monoclinic MgCu₂GeSe₃Te (Cm), keeping the MgCu₂SiSe₃Te lattice by DFT-PBEsol (remark: without LO-TO splitting) => highest Γ-point phonon frequency 291 cm⁻¹
tetragonal Ga₅N₂As₃ (I4̄m2) by PET-OMat-S (machine-learned potential) (remark: without LO-TO splitting) => highest Γ-point phonon frequency 454 cm⁻¹
cubic Ag₇Sn (Fm3̄m), +1% (111) biaxial strain by DFT-r2SCAN (remark: without LO-TO splitting) => highest Γ-point phonon frequency 161 cm⁻¹
hexagonal W₂N (P6₃/mmc), +0.8% (0001) biaxial strain by PET-OMAD-S (machine-learned potential) (remark: without LO-TO splitting) => highest Γ-point phonon frequency 578 cm⁻¹
Sr2HgO2Cl2 (C2/m) by DFT-r2SCAN (remark: without LO-TO splitting) => highest Γ-point phonon frequency 611 cm⁻¹
ZnMoPt6 (P4/mmm) by PET-OMAD-S (machine-learned potential) (remark: without LO-TO splitting) => highest Γ-point phonon frequency 213 cm⁻¹
monoclinic B₂S₂O₉ (C2) by HSE06+D3(BJ) (remark: without LO-TO splitting) => highest Γ-point phonon frequency 1483 cm⁻¹
CdGeP₂ chalcopyrite, -1% (001) biaxial strain by DFT-HSE06 (remark: without LO-TO splitting) => highest Γ-point phonon frequency 397 cm⁻¹
MgI2 (R-3m) by PET-MAD-S 1.6+D3(BJ) (machine-learned potential) (remark: without LO-TO splitting) => highest Γ-point phonon frequency 267 cm⁻¹
cubic Ag₃Pd (Pm3̄m), keeping the Ag₃Cu lattice by vdW-DF3-opt1 (remark: without LO-TO splitting) => highest Γ-point phonon frequency 211 cm⁻¹
orthorhombic Ca₂ZnSSe₂ (Cmc2₁) by DFT-r2SCAN (remark: without LO-TO splitting) => highest Γ-point phonon frequency 332 cm⁻¹
rhombohedral Na₃MoO₃F₃ (R3) by DFT-r2SCAN (remark: without LO-TO splitting) => highest Γ-point phonon frequency 919 cm⁻¹
tetragonal Ca₃STe₂ (I4/mmm) by PET-OMat-S (machine-learned potential) (remark: without LO-TO splitting) => highest Γ-point phonon frequency 242 cm⁻¹
monoclinic LiLa₂RuO₆ (C2/m) by HSEsol (remark: not the ground state; without LO-TO splitting) => highest Γ-point phonon frequency 747 cm⁻¹
BaPt2Ni (R-3m) by DFT-PBEsol (remark: without LO-TO splitting) => highest Γ-point phonon frequency 208 cm⁻¹
cubic ScZrRhCu (F4̄3m), +2.25% (001) biaxial strain, out-of-plane dimension fixed by DFT-HSE06 (remark: without LO-TO splitting) => highest Γ-point phonon frequency 229 cm⁻¹